DFT results

| formula | system | method | remark | harmonic vibrational wavenumber ν̃ [cm-1] |
|---|---|---|---|---|
| otherwise clean Si(001)-2×1 | loss peak (mostly the Ge-H stretch of GeH bonded to Ge and two Si) in the infrared difference spectrum (after less before, reacting groups only, field normal to the surface, 20 cm-1 line width) of the step H* + H* → H2(g) (at the two atoms of one dimer (Ge-H and Ge-H)), 2.4 nm² cell | r²SCAN+rVV10 | the product may have lower forms | 2082 |
| hydroxylated α-cristobalite SiO$_2$(101) (single silanols, 4.9 OH/nm²) | gain peak (mostly the O-H stretch of hydrogen-bonded OH bonded to Mo and Si) in the infrared difference spectrum (after less before, reacting groups only, field normal to the surface, 20 cm-1 line width) of the step Mo(CO)6 → Mo(CO)5* + CO, 1.6 nm² cell | r²SCAN+rVV10 | such values missed their lab check in r2SCAN+rVV10; the product may have lower forms | 3531 |